| Formula | Symmetry | Case | Functional | Remark | Result |
|---|---|---|---|---|---|
| VAgAl<sub>2</sub>(110) surface | P4/mmm | 9.7 Å film | vdW-DF-C09 | - | density of states N(E) averaged over approximately E<sub>F</sub> ± 0.2 eV 0.423 states/eV per atom |
| AuZn<sub>4</sub>Ga(110) surface | P4/mmm | 9.7 Å film | r2SCAN | doubtful | density of states N(E) averaged over approximately E<sub>F</sub> ± 0.2 eV 0.261 states/eV per atom |
| LaNi<sub>2</sub>Zn<sub>5</sub>(010) surface | Immm | 7.2 Å film | mBEEF | - | density of states N(E) averaged over approximately E<sub>F</sub> ± 0.2 eV 0.536 states/eV per atom |
| Nb2Pt3 | Immm | - | PBEsol | - | density of states N(E) averaged over approximately E<sub>F</sub> ± 0.2 eV 0.581 states/eV per atom; Hill shear modulus 116.4 GPa; isotropic Young's modulus in the Voigt–Reuss–Hill (VRH) scheme 304.0 GPa; ν (Hill average) 0.305; longitudinal acoustic velocity (polycrystalline average) 5.055 km/s; speed of sound (shear waves, polycrystal) 2.675 km/s |
| LuHCl | R-3m | two-dimensional crystal, 1 layer | optPBE-vdW | - | density of states N(E) averaged over approximately E<sub>F</sub> ± 0.2 eV 0.141 states/eV per atom |
| Ti<sub>5</sub>Se<sub>4</sub>(001) surface | I4/m | 5.1 Å film | r²SCAN+SOC | - | density of states N(E) averaged over approximately E<sub>F</sub> ± 0.2 eV 0.842 states/eV per atom |
| YSc<sub>2</sub>Ir<sub>3</sub>(110) surface | P4/mmm | 9.1 Å film | LDA | - | density of states N(E) averaged over approximately E<sub>F</sub> ± 0.2 eV 0.569 states/eV per atom |
| Ti2Cr2CN3 | R-3m | (11-20) surface, 5.9 Å film | LDA | - | density of states N(E) averaged over approximately E<sub>F</sub> ± 0.2 eV 0.687 states/eV per atom; largest single-site spin moment (m<sub>max</sub>) 0.001 μ_B |